| compound | case | theory | P 3p character of the vertically ionized orbital [%] | F 2p character of the vertically ionized orbital [%] | P 3s character of the vertically ionized orbital [%] | H 1s character of the vertically ionized orbital [%] | root-mean-square orbital radius r_rms of the electron removed by vertical ionization [Å] |
|---|---|---|---|---|---|---|---|
| gaseous ZrF4(PH3) | name: tetrafluoro(phosphine)zirconium | ωB97M-V//ωB97X-D3(BJ) | 60 | 18 | 10 | 7 | 1.8 |